{"formula": "Al₂CLa₂Mn₂", "sg": "No. 12", "xc": "GGA-PBEsol", "enthalpy of formation [eV per atom]": -0.18}